compound	symmetry	case	theory	remark	result
quartz (silica)	P3221	germanium-on-silicon substitution neighboring an oxygen vacancy defect, charge +1, spin 1/2, about C1 symmetry, nucleus: O with 1 Si at 1.61 Å and 1 Ge at 1.75 Å, 1.75 Å from the atom with the most spin, the 2nd highest in isotropic coupling's size of 3 such	DD-PBE0 on HSE06 geometries	this charge is never the stable one	Fermi contact hyperfine coupling a_iso of ¹⁷O -84.6 MHz; axial component of the ¹⁷O hyperfine tensor, (A∥ − A_iso)/2 -11.3 MHz; electric quadrupole interaction constant eQV_zz/h of O-17 -6.70 MHz; Voronoi spin population of the atom 0.067 electrons
TiBr3 adsorbed on TiN(100) exposing both N and Ti atoms	-	-	rev-vdW-DF2	this method missed its lab check	adsorption energy (negative values indicate binding) -3.37 eV; energy of formation from Ti(s), HBr(g) and H2(g) -6.09 eV
amorphous InGaZnO4	-	O vacancy holding one H (charge 0; as H on metal; the missing O was bonded to 1 In and 3 Zn; nearest metals Zn at 1.7 Å, Zn at 1.9 Å, Zn at 2.6 Å, In at 2.7 Å and Ga at 3.2 Å)	DFT (r2SCAN)	not checked against measurements; a learned potential made the glass; this form is never the stable one in HSE06	RMS field spread σ_B of the whole In, Ga and H EPR hyperfine pattern about its center of gravity 138.6 mT; standard deviation of the full EPR spectrum due to In, Ga and H hyperfine splittings excluding the largest-contributing nucleus 14.0 mT; spin PR (fraction of the ~170-atom supercell) 0.041
amorphous Al2O3 with 7.2 OH per 100 Å² of surface	-	reaction [C4H12NSi]* + Mo(cht)(CO)3 → [C4H12NSi]Mo(cht)(CO)2* + CO (Mo(cht)(CO)3 = tricarbonyl(cycloheptatriene)molybdenum) at a full inhibitor layer of bis(dimethylamino)dimethylsilane (bound by SiMe2(NMe2)2 + H* → SiC4H12N* + C2H7N; 1.8 per nm²), less one molecule per cell,, cell footprint 1.11 nm²	r2SCAN+rVV10	not checked against measurements; one patch of a glass that a learned potential made; the slab has a lower form	net reaction energy with reactants and products at infinite separation 0.62 eV
Si(111), with one H on each top Si atom	-	band of the antisymmetric Hf-Cl stretch of Cl bonded to Hf (2 modes per cell) at the reacting site after the step Si-H* + HfCl4 → Si-HfCl3* + HCl, 1.2 nm² cell	DFT (PBEsol)	the product may have lower forms	intensity-weighted average harmonic wavenumber 396 cm⁻¹
zinc-blende silicon carbide	-	indium interstitial, in the lowest-lying minimum on its diffusion path	DFT (r2SCAN)	not checked against measurements	relaxation volume in charge state +3 with the Fermi level at the valence band maximum 18.9 Å³; relaxation volume in charge state +3 with the Fermi level at the conduction band minimum 17.6 Å³
beta-silicon nitride	-	sulfur-on-nitrogen substitution, N site, CN = 3 (Si), d_avg = 1.74 Å, M = 0 μB (q = -1), 1 μB (q = -2), metastable at q = -1	DD-r2SCAN	it has rearranged away from the named sites; one charge is never the lowest (negative U); from an extrapolated curve; such barriers missed their lab check, and real ones can be far lower	classical activation energy for electron capture at charge -1, from the CC diagram 0.14 eV
reaction Ti(N(CH3)2)2(C2H5)Cl* → Ti(N(CH3)2)2Cl* + C2H5* on Al-terminated γ-TiAl(110)	-	-	rev-vdW-DF2	-	transition-state Ti–C bond length for the bond being broken 3.84 Å; rigid-slab imaginary frequency at the first-order saddle point, given as a positive number 68 cm⁻¹; Bader charge on the adsorbate in the transition state (net) -1.93 e; ZPE(TS) − ZPE(reactant state) -0.08 eV
free-standing (211) slab of antipolar orthorhombic (Pbca) HfO2 with 3 cation layers	-	indices defined for lattice constants 10.0, 5.2, 5.0 Å, nothing adsorbed	PBEsol on r2SCAN+rVV10 geometries	not checked against measurements	γ_surf (mean of both faces) 1.30 J m-2; total energy relative to the bulk m-phase (P21/c) 648.4 meV per cation; energy of the parent bulk crystal relative to the bulk monoclinic (P21/c) phase 42.3 meV per cation; absolute vacuum-level difference between the two surfaces 0.00 eV
aqueous cleavage of the Si-O bond of SiH-O at a corner of the cage Si4O6, whose other corners bear H (a cluster model of hydrogen silsesquioxane) by OH⁻	-	3 additional explicit water molecules, 1 M etchant, associative mechanism	LC-ωPBE-D3(BJ)/SMD//B3LYP-D4	this method missed its lab check	ΔG of the reactant complex vs. separated reactants (25 °C) 41.6 kJ/mol; free-energy difference at 25 °C (first intermediate, an adduct, minus separated reactants) 32.8 kJ/mol; second-intermediate free energy referenced to the free reactants (adduct, 25 °C) -27.0 kJ/mol; ΔG‡ for Si-O bond cleavage via TS3 measured from the separated reactants at 25 °C -18.3 kJ/mol; G(product complex) − G(separated reactants) at 25 °C -86.0 kJ/mol
polar orthorhombic (Pca21) HfO2 with Mg on 3.12% of the cation sites and compensating vacancies on 1.56% of the O sites	-	zero stress, one Hf31MgO63 SQS supercell, coherent switching path through the t-phase	DFT (r2SCAN)	not checked against measurements	barrier height for polarization switching 69.1 meV per formula unit; ΔE(reversed − initial), same dopant site occupancy 9.5 meV per formula unit; half the switched polarization along c 48.4 μC/cm²
Nb(110) with 0.8 Br per nm² on its terrace	-	etch step *Nb + *Br → NbBr(g) (the Nb is an adatom, and takes Br from the terrace), 1.23 nm² cell	r2SCAN+rVV10	not checked against measurements; the open-shell product is less sure	net reaction energy after product desorption 5.97 eV; E_des of the gaseous product 5.77 eV
polar orthorhombic (Pca21) Hf0.5Zr0.5O2 with Eu on 6.25% of the cation sites and compensating vacancies on 1.56% of the O sites	-	fully relaxed, single Hf15Zr15Eu2O63 SQS	r2SCAN+rVV10	-	CN_eff(Eu) 6.4; mean bond length of europium atoms 2.307 Å; CN_eff(Hf) 6.7; mean bond length of hafnium atoms 2.132 Å; CN_eff(Zr) 6.6; mean bond length of zirconium atoms 2.141 Å
gas-phase dissociative ionization e⁻ + SnMe2(NH2)2 → SnMe(NH2)2 + CH3⁺ + 2 e⁻	-	-	r2SCAN-D4//ωB97X-D3(BJ)	not checked against measurements	reaction threshold energy from thermochemistry at 0 K 12.63 eV
an antiparallel bilayer of H-MoTe2 midway between AbA BaB and AbA CbC stacking	-	sites lettered from the bottom, anions in capitals	optB86b-vdW	not checked against measurements; sensitive to the choice of valence shells	relative energy with respect to AbA BaB stacking 40.56 meV per unit cell; interlayer distance between facing atomic planes 3.630 Å
AlN(10-10), with one OH on each top Al and one H on each top N, after replacing 2.2 OH per nm² by F	-	reaction OH(surface) + 1/2 F2(g) → F(surface) + 1/2 O2(g) + 1/2 H2(g), simulation cell with a 0.93 nm² cross-section parallel to the surface	r2SCAN+rVV10	not checked against measurements; the starting surface has a lower form	average reaction energy from zero to this coverage -0.79 eV